When the gas-phase dissociative ionization e⁻ + FeF(CO)2 → Fe(CO)2 + F⁺ + 2 e⁻ is calculated with r2SCAN-D4//ωB97X-D3(BJ) (remark: not checked against measurements; the double hybrid and the other functionals disagree; a ground state's spin is unsure), the 0 K thermochemical threshold energy is 22.78 eV.

When the reaction Si-Si + H2O → Si-OH + H-Si of one molecule with one Si-Si bond in silicon-rich hydrogenated amorphous silicon nitride (SiN:H) with 13% H (modelled as Si52N56H16) (at one 2.5 Å bond picked as typical, with the attacked Si bonded to 3 N and 1 Si, and the leaving Si to 3 N and 1 Si at angles of 81°, 109° and 133° to the bond) is calculated with PBE0-D3(BJ) on r2SCAN+rVV10 geometries (remark: not checked against measurements; the glass is a bond-switching model), the energy of the unreacted molecule adjacent to the bond vs. the isolated molecule and guest-free glass is -0.70 eV.

We ran PBE0-D3(BJ)//ωB97X-D3(BJ) on gaseous C2H5I (name: iodoethane) (remark: not checked against measurements) and found that its adiabatic electron affinity (anion is a weakly bound complex of fragments) is 0.81 eV and its vertical photodetachment energy of the anion (loosely associated fragments) is 3.04 eV.

We ran RPBE//r2SCAN+rVV10 on the etch step *GaCl + HCl(g) → *GaCl-Cl + H (on 1 N) (HCl splitting its H-Cl bond) on GaN(0001), with three Cl for every four top Ga atoms (one N at the site coordinated before the step to Ga at 1.93, 1.94, 1.95 and 1.98 Å, 1.05 nm² simulation cell) (remark: not checked against measurements; a higher saddle may lie on the way; a lower path may exist; the polar slab has an unscreened field; the saddle covers only a later part of the step; the saddle covers only part of the step) and found that its reverse activation energy is 1.01 eV.

We ran rev-vdW-DF2//r2SCAN+rVV10 on the reaction [C4H7O]* + Mo(CO)6 → [C4H7O]Mo(CO)5* + CO at a full inhibitor layer of butanal (bound by butanal → C4H7O* + ½ H2; 5.9 per nm²), less one molecule per cell, on clean Mo(110) surface (1.54 nm² of surface per supercell) (remark: not checked against measurements; the separated products may be too high) and found that its ΔE_r for non-interacting reactants going to non-interacting products is 2.30 eV.

We ran DFT-LDA on wurtzite GaN with 16.7% Er on the cation sublattice (zero stress, single Ga₄₀Er₈N₄₈ SQS, homogeneous polarization switching via the nonpolar h-BN-like phase) (remark: the same calculation in r2SCAN+rVV10 missed its lab check; real films switch at far lower fields) and found that its forward intrinsic coercive field (maximum-slope estimate from the switching path) is 30.7 MV/cm and its E_c (intrinsic, max. path slope, backward) is 30.7 MV/cm.

We ran ωB97M(2)//PBE0-D3(BJ) on the gas-phase reaction [BiCl3]2 → 2 BiCl3 (remark: not checked against measurements) and found that its reaction enthalpy for dissociation at 298 K is 47.2 kJ/mol.

We ran CCSD(T)//PBE0-D3(BJ) on the gas-phase reaction SiH3OC(CF3)(CHC(CF3)(O)) → SiH2OC(CF3)(CHC(CF3)(O)) + H and found that its 298 K enthalpy of reaction is 168.7 kJ/mol.

We ran r2SCAN+rVV10 on a free-standing (110) slab of tetragonal (P42/nmc) ZrO₂ with 5 cation layers (indices based on a 3.6 × 3.6 × 5.2 Å unit cell, bare surfaces, symmetry preserved) (remark: not checked against measurements) and found that its bulk energy difference ΔE, parent phase minus monoclinic (P21/c) phase is 60.9 meV per cation.

We ran RPBE on CrB-type HfAl in Cmcm (remark: not checked against measurements) and found that its ballistic-limit conductance per cross-sectional area, current crossing the (001) plane is 0.432 ×10¹⁵ S/m², its ballistic-limit conductance per cross-sectional area, current crossing the (100) plane is 0.815 ×10¹⁵ S/m², its ballistic-limit conductance per cross-sectional area, current crossing the (010) plane is 0.406 ×10¹⁵ S/m², its ballistic-limit conductance per cross-sectional area, current crossing the (110) plane is 0.798 ×10¹⁵ S/m², its ballistic-limit conductance per cross-sectional area, current crossing the (101) plane is 0.730 ×10¹⁵ S/m² and its ballistic-limit conductance per cross-sectional area, current crossing the (011) plane is 0.426 ×10¹⁵ S/m².

We ran ωB97M-V//ωB97X-D3(BJ) on the gas-phase dissociative ionization e⁻ + IrCp(cod) → IrCp⁺ + cod + 2 e⁻ (cod: 1,5-cyclooctadiene) (remark: not checked against measurements) and found that its 0 K thermochemical threshold energy is 11.54 eV.

We ran RPBE + dilute-defect thermodynamics on the Ni self-interstitial (Niᵢ) in NiSi (nickel monosilicide) in Pnma, #62 (remark: not checked against measurements) and found that its effective defect formation energy in the stoichiometric compound at low temperature is 1.26 eV.